Calculated properties

[PET-MAD-S 1.6 (machine-learned potential)] Cu2SnSSe2 (Cmc2_1): shear modulus (Hill average) = 23.04 GPa, Young's modulus (Hill average) = 61.70 GPa, Poisson's ratio (Hill average) = 0.339, longitudinal speed of sound in a polycrystal = 4.170 km/s, transverse speed of sound in a polycrystal = 2.060 km/s, elastic Debye temperature = 244.9 K
[DFT-PBEsol] Al2Se3 (aluminium selenide) (Imm2): shear modulus (Hill average) = 19.85 GPa, Young's modulus (Hill average) = 49.19 GPa, Poisson's ratio (Hill average) = 0.239, longitudinal speed of sound in a polycrystal = 3.838 km/s, transverse speed of sound in a polycrystal = 2.247 km/s
[PET-OMat-S (machine-learned potential)] MgZn2Al3 (Cmmm): shear modulus (Hill average) = 19.65 GPa, Young's modulus (Hill average) = 53.09 GPa, Poisson's ratio (Hill average) = 0.351, longitudinal speed of sound in a polycrystal = 4.717 km/s, transverse speed of sound in a polycrystal = 2.259 km/s, elastic Debye temperature = 294.3 K
[SevenNet-l3i5 (machine-learned potential)] CdZn3Se3Te (R3m): shear modulus (Hill average) = 18.86 GPa, Young's modulus (Hill average) = 50.38 GPa, elastic constant C11 = 83.36 GPa, elastic constant C12 = 39.79 GPa, elastic constant C13 = 32.79 GPa, elastic constant C33 = 82.64 GPa
[PET-OMat-S (machine-learned potential)] HfAuCu (P4/nmm): shear modulus (Hill average) = 35.02 GPa, Young's modulus (Hill average) = 96.96 GPa, elastic constant C11 = 158.7 GPa, elastic constant C12 = 142.9 GPa, elastic constant C13 = 107.2 GPa, elastic constant C33 = 231.1 GPa
[PET-MAD-S 1.6 (machine-learned potential)] InGa2AlN2As2 (Pm): shear modulus (Hill average) = 43.19 GPa, Young's modulus (Hill average) = 113.0 GPa, Poisson's ratio (Hill average) = 0.308, Vickers hardness (empirical estimate) = 6.521 GPa, longitudinal speed of sound in a polycrystal = 5.330 km/s, transverse speed of sound in a polycrystal = 2.806 km/s
[PET-MAD-S 1.6 (machine-learned potential)] RaPdBr6 (R-3m): shear modulus (Hill average) = 10.47 GPa, Young's modulus (Hill average) = 26.77 GPa, elastic constant C11 = 25.55 GPa, elastic constant C12 = 11.31 GPa, elastic constant C13 = 16.93 GPa, elastic constant C33 = 56.16 GPa
[PET-OMAD-S (machine-learned potential)] BaZn3Ga (I4mm): shear modulus (Hill average) = 21.63 GPa, Young's modulus (Hill average) = 56.54 GPa, elastic constant C11 = 89.24 GPa, elastic constant C12 = 16.93 GPa, elastic constant C13 = 41.64 GPa, elastic constant C33 = 60.59 GPa
[MACE-MPA-0 (machine-learned potential)] Pt4ZnGa3Ge4 (P-43m): shear modulus (Hill average) = 17.85 GPa, Young's modulus (Hill average) = 50.49 GPa, elastic constant C11 = 112.8 GPa, elastic constant C12 = 91.17 GPa, elastic constant C44 = 24.97 GPa, Poisson's ratio (Hill average) = 0.414
[DFT-PBEsol] LuZr3 (Pmm2): shear modulus (Hill average) = 45.75 GPa, Young's modulus (Hill average) = 116.3 GPa, Drude plasma energy (mean over directions) = 3.084 eV, resistivity times mean free path, ρλ (mean over directions) = 21.39 10⁻¹⁶ Ω m², Poisson's ratio (Hill average) = 0.271, longitudinal speed of sound in a polycrystal = 4.280 km/s
[PET-MAD-S 1.6 (machine-learned potential)] CaYAgZn (F-43m): shear modulus (Hill average) = 29.70 GPa, Young's modulus (Hill average) = 74.61 GPa, elastic constant C11 = 82.76 GPa, elastic constant C12 = 35.10 GPa, elastic constant C44 = 34.41 GPa, Poisson's ratio (Hill average) = 0.256
[PET-OMAD-S (machine-learned potential)] Ir3PtCu4 (P4/mmm): shear modulus (Hill average) = 80.38 GPa, Young's modulus (Hill average) = 215.5 GPa, elastic constant C11 = 355.4 GPa, elastic constant C12 = 196.7 GPa, elastic constant C13 = 175.8 GPa, elastic constant C33 = 257.7 GPa
[PET-OMat-S (machine-learned potential)] LuSc4 (I4/mmm): shear modulus (Hill average) = 21.47 GPa, Young's modulus (Hill average) = 55.86 GPa, highest zone-centre vibration of the computed cell = 194.3 cm⁻¹, Poisson's ratio (Hill average) = 0.301, longitudinal speed of sound in a polycrystal = 4.046 km/s, transverse speed of sound in a polycrystal = 2.159 km/s
[GAM] HgZn2Te3 (Imm2): shear modulus (Hill average) = 16.89 GPa, Young's modulus (Hill average) = 42.95 GPa, Poisson's ratio (Hill average) = 0.271, longitudinal speed of sound in a polycrystal = 3.037 km/s, transverse speed of sound in a polycrystal = 1.701 km/s
[MACE-MPA-0 (machine-learned potential)] SrMg2Ag3 (P6/mmm): shear modulus (Hill average) = 20.07 GPa, Young's modulus (Hill average) = 51.56 GPa, elastic constant C11 = 65.56 GPa, elastic constant C12 = 23.75 GPa, elastic constant C13 = 28.56 GPa, elastic constant C33 = 66.45 GPa
[SevenNet-l3i5 (machine-learned potential)] Ca3AlN (Pm-3m): shear modulus (Hill average) = 33.79 GPa, Young's modulus (Hill average) = 84.37 GPa, elastic constant C11 = 108.3 GPa, elastic constant C12 = 29.73 GPa, elastic constant C44 = 30.55 GPa, Poisson's ratio (Hill average) = 0.249